With r²SCAN, we obtain for YAgSnS$_3$ [Pnma] an electrons per atom (filled shells, Ag 4d) of 9.8, a band centre from the valence band top (filled shells, Ag 4d) of -3.88 eV, an electrons per atom (filled shells, Y 4d) of 1.8, an electrons per atom (filled shells, Sn 5s) of 1.9, a band centre from the valence band top (filled shells, Sn 5s) of -5.28 eV and an electrons per atom (filled shells, Sn 5p) of 1.6.
Calculations on Na$_2$LiTaSe$_4$ [P$\bar{4}$2m] with r²SCAN+rVV10 yield an electrons per atom (filled shells, Ta 5d) of 3.7, an electrons per atom (filled shells, Se 4p) of 4.8 and a band centre from the valence band top (filled shells, Se 4p) of -1.27 eV.
With r²SCAN, we obtain for hexagonal TmNi4B [P6/mmm, #191] an electrons per atom (filled shells, Tm 5d) of 2.2, a band centre from the Fermi level (filled shells, Tm 5d) of -3.09 eV, an electrons per atom (filled shells, Ni 3d) of 8.8, a band centre from the Fermi level (filled shells, Ni 3d) of -2.20 eV, an electrons per atom (filled shells, B 2p) of 2.7 and a band centre from the Fermi level (filled shells, B 2p) of -4.62 eV.
Calculations on NiPtCuIn [F$\bar{4}$3m] with r²SCAN yield an electrons per atom (filled shells, In 5s) of 1.2, a band centre from the Fermi level (filled shells, In 5s) of -6.89 eV, an electrons per atom (filled shells, In 5p) of 2.5 and a band centre from the Fermi level (filled shells, In 5p) of -4.11 eV.
Calculations on ThRu2P2 [Pnma] with r²SCAN yield an electrons per atom (filled shells, P 3p) of 3.3 and a band centre from the valence band top (filled shells, P 3p) of -5.00 eV.
With r²SCAN+rVV10, we obtain for Rb$_4$BiF [Cmcm] an electrons per atom (filled shells, F 2p) of 5.7 and a band centre from the valence band top (filled shells, F 2p) of -5.39 eV.
Calculations on Rb$_2$PuF$_6$ [P$\bar{3}$m1] with r²SCAN+U yield an electrons per atom (filled shells, Rb 4p) of 6.0, a band centre from the valence band top (filled shells, Rb 4p) of -8.56 eV, an electrons per atom (filled shells, Pu 6d) of 1.2, a band centre from the valence band top (filled shells, Pu 6d) of -3.78 eV, an electrons per atom (filled shells, Pu 5f) of 4.7 and a band centre from the valence band top (filled shells, Pu 5f) of -1.17 eV.
Calculations on Ag2IrO4 [C2/m] with r²SCAN yield an electrons per atom (filled shells, Ag 4d) of 9.6, a band centre from the Fermi level (filled shells, Ag 4d) of -3.38 eV, an electrons per atom (filled shells, Ir 5d) of 6.3, a band centre from the Fermi level (filled shells, Ir 5d) of -4.63 eV, an electrons per atom (filled shells, O 2p) of 4.9 and a band centre from the Fermi level (filled shells, O 2p) of -4.25 eV.
With r²SCAN+rVV10, we obtain for C$_{13}$H$_{17}$NO$_2$S [P$\bar{1}$] an electrons per atom (filled shells, N 2p) of 3.7, a band centre from the valence band top (filled shells, N 2p) of -2.99 eV, an electrons per atom (filled shells, S 3p) of 3.9 and a band centre from the valence band top (filled shells, S 3p) of -2.34 eV.
Calculations on Cs$_3$EuF$_7$ [Cm] with r²SCAN yield an electrons per atom (filled shells, F 2p) of 5.6 and a band centre from the valence band top (filled shells, F 2p) of -1.21 eV.
Calculations on RbK3H4 [I4/mmm] with r²SCAN yield an electrons per atom (filled shells, Rb 4p) of 6.0, a band centre from the valence band top (filled shells, Rb 4p) of -10.24 eV, an electrons per atom (filled shells, K 3p) of 6.0, a band centre from the valence band top (filled shells, K 3p) of -13.12 eV, an electrons per atom (filled shells, H 1s) of 1.6 and a band centre from the valence band top (filled shells, H 1s) of -0.43 eV.
Calculations on Mg8In5Sn [I-4] with r²SCAN yield an electrons per atom (filled shells, In 5s) of 1.6, a band centre from the Fermi level (filled shells, In 5s) of -5.45 eV, an electrons per atom (filled shells, In 5p) of 3.0, a band centre from the Fermi level (filled shells, In 5p) of -2.56 eV, an electrons per atom (filled shells, Sn 5s) of 1.8 and a band centre from the Fermi level (filled shells, Sn 5s) of -7.11 eV.
With r²SCAN, we obtain for Hg2Mo2O7 [P-1] an electrons per atom (filled shells, Hg 5d) of 9.9, a band centre from the valence band top (filled shells, Hg 5d) of -5.00 eV, an electrons per atom (filled shells, Mo 4d) of 3.4, a band centre from the valence band top (filled shells, Mo 4d) of -4.26 eV, an electrons per atom (filled shells, O 2p) of 4.8 and a band centre from the valence band top (filled shells, O 2p) of -2.63 eV.
With r²SCAN, we obtain for CaPt(PO$_4$)$_2$ [P$\bar{3}$] an electrons per atom (filled shells, Pt 5d) of 7.6, a band centre from the valence band top (filled shells, Pt 5d) of -3.41 eV, an electrons per atom (filled shells, P 3p) of 1.1, a band centre from the valence band top (filled shells, P 3p) of -5.45 eV, an electrons per atom (filled shells, O 2p) of 5.0 and a band centre from the valence band top (filled shells, O 2p) of -3.31 eV.
Calculations on In$_2$AmTe$_4$ [Cccm] with r²SCAN+rVV10 yield an electrons per atom (filled shells, In 5s) of 1.1, a band centre from the Fermi level (filled shells, In 5s) of -6.53 eV, an electrons per atom (filled shells, In 5p) of 1.7, an electrons per atom (filled shells, Am 6d) of 1.5, an electrons per atom (filled shells, Am 5f) of 6.9 and a band centre from the Fermi level (filled shells, Am 5f) of -0.21 eV.
Calculations on Zr$_4$TaC$_4$ [I4/m] with r²SCAN yield an electrons per atom (filled shells, Zr 4d) of 2.8, an electrons per atom (filled shells, Ta 5d) of 3.7, a band centre from the Fermi level (filled shells, Ta 5d) of -2.83 eV, an electrons per atom (filled shells, C 2p) of 3.3 and a band centre from the Fermi level (filled shells, C 2p) of -3.19 eV.
With r²SCAN, we obtain for Mg2WCo5B2 [P4/mbm] an electrons per atom (filled shells, W 5d) of 5.0, a band centre from the Fermi level (filled shells, W 5d) of -3.15 eV, an electrons per atom (filled shells, Co 3d) of 7.9, a band centre from the Fermi level (filled shells, Co 3d) of -2.04 eV, an electrons per atom (filled shells, B 2p) of 2.9 and a band centre from the Fermi level (filled shells, B 2p) of -4.30 eV.
With r²SCAN, we obtain for K$_2$ZnGe$_2$O$_6$ [C222$_1$] an electrons per atom (filled shells, Ge 4p) of 1.0, a band centre from the valence band top (filled shells, Ge 4p) of -3.84 eV, an electrons per atom (filled shells, O 2p) of 5.1 and a band centre from the valence band top (filled shells, O 2p) of -2.10 eV.
Calculations on Ti3InB [Pm-3m] with r²SCAN yield an electrons per atom (filled shells, B 2p) of 2.7 and a band centre from the Fermi level (filled shells, B 2p) of -2.53 eV.
Calculations on TlGeClF6 [P1] with r²SCAN yield an electrons per atom (filled shells, Tl 6s) of 0.8, a band centre from the valence band top (filled shells, Tl 6s) of -5.23 eV, an electrons per atom (filled shells, Tl 6p) of 0.6, a band centre from the valence band top (filled shells, Tl 6p) of -3.07 eV, an electrons per atom (filled shells, Ge 4s) of 0.5 and a band centre from the valence band top (filled shells, Ge 4s) of -7.33 eV.
With r²SCAN+U, we obtain for CaCoSnO4 [Imma] an electrons per atom (filled shells, Co 3d) of 7.2, a band centre from the valence band top (filled shells, Co 3d) of -2.47 eV, an electrons per atom (filled shells, Sn 5s) of 0.7, a band centre from the valence band top (filled shells, Sn 5s) of -6.73 eV, an electrons per atom (filled shells, Sn 5p) of 0.9 and a band centre from the valence band top (filled shells, Sn 5p) of -4.38 eV.
Calculations on ScAl2CON [R-3m] with r²SCAN yield an electrons per atom (filled shells, Sc 3d) of 1.4, a band centre from the valence band top (filled shells, Sc 3d) of -4.94 eV, an electrons per atom (filled shells, Al 3p) of 1.1, a band centre from the valence band top (filled shells, Al 3p) of -5.92 eV, an electrons per atom (filled shells, C 2p) of 3.8 and a band centre from the valence band top (filled shells, C 2p) of -2.71 eV.
With r²SCAN+rVV10, we obtain for Ra$_3$P$_2$S$_8$ [P$\bar{3}$m1] an electrons per atom (filled shells, P 3p) of 2.8, an electrons per atom (filled shells, S 3p) of 4.9 and a band centre from the valence band top (filled shells, S 3p) of -1.99 eV.
Calculations on Rb$_3$Zn$_2$NiF$_9$ [P$\bar{3}$m1] with r²SCAN+U yield an electrons per atom (filled shells, Rb 4p) of 6.0, a band centre from the valence band top (filled shells, Rb 4p) of -7.67 eV, an electrons per atom (filled shells, Zn 3d) of 10, a band centre from the valence band top (filled shells, Zn 3d) of -3.47 eV, an electrons per atom (filled shells, Ni 3d) of 8.1 and a band centre from the valence band top (filled shells, Ni 3d) of -1.87 eV.
Calculations on Ba$_2$Pd$_4$Bi$_3$As [P$\bar{4}$m2] with r²SCAN+rVV10 yield an electrons per atom (filled shells, Ba 5p) of 6.0, a band centre from the Fermi level (filled shells, Ba 5p) of -13.55 eV, an electrons per atom (filled shells, Pd 4d) of 9.4, a band centre from the Fermi level (filled shells, Pd 4d) of -2.99 eV, an electrons per atom (filled shells, Bi 6s) of 1.8 and a band centre from the Fermi level (filled shells, Bi 6s) of -11.16 eV.
With r²SCAN, we obtain for BaCu$_3$Si$_2$ [C2/m] an electrons per atom (filled shells, Ba 5p) of 6.0, a band centre from the Fermi level (filled shells, Ba 5p) of -13.32 eV, an electrons per atom (filled shells, Cu 3d) of 9.7, a band centre from the Fermi level (filled shells, Cu 3d) of -3.37 eV, an electrons per atom (filled shells, Si 3p) of 3.5 and a band centre from the Fermi level (filled shells, Si 3p) of -2.89 eV.
Calculations on TlMnVCl$_6$ [C2] with r²SCAN+U+rVV10 yield an electrons per atom (filled shells, Tl 6s) of 2.0, a band centre from the valence band top (filled shells, Tl 6s) of -3.27 eV, an electrons per atom (filled shells, Tl 6p) of 0.7, an electrons per atom (filled shells, Mn 3d) of 5.2, a band centre from the valence band top (filled shells, Mn 3d) of -2.95 eV and an electrons per atom (filled shells, V 3d) of 3.4.
With r²SCAN, we obtain for Lu$_5$Co$_4$Si$_{14}$ [P2$_1$/c] an electrons per atom (filled shells, Si 3p) of 2.8 and a band centre from the Fermi level (filled shells, Si 3p) of -3.99 eV.
With r²SCAN, we obtain for YVFe$_{11}$ [Imm2] an electrons per atom (filled shells, Y 4d) of 2.4, a band centre from the Fermi level (filled shells, Y 4d) of -2.33 eV, an electrons per atom (filled shells, V 3d) of 3.9, a band centre from the Fermi level (filled shells, V 3d) of -2.20 eV, an electrons per atom (filled shells, Fe 3d) of 6.8 and a band centre from the Fermi level (filled shells, Fe 3d) of -2.49 eV.
Calculations on K$_2$AgCl$_3$F [Immm] with r²SCAN+rVV10 yield an electrons per atom (filled shells, F 2p) of 5.7 and a band centre from the Fermi level (filled shells, F 2p) of -3.42 eV.
With r²SCAN+U, we obtain for Li$_4$MnGeO$_6$ [C2] an electrons per atom (filled shells, O 2p) of 5.1 and a band centre from the valence band top (filled shells, O 2p) of -2.18 eV.
With r²SCAN+U+rVV10, we obtain for K$_3$CoCl$_5$ [I4/mcm] an electrons per atom (filled shells, K 3p) of 6.0, a band centre from the valence band top (filled shells, K 3p) of -11.72 eV, an electrons per atom (filled shells, Co 3d) of 7.2, a band centre from the valence band top (filled shells, Co 3d) of -2.97 eV, an electrons per atom (filled shells, Cl 3p) of 5.7 and a band centre from the valence band top (filled shells, Cl 3p) of -1.59 eV.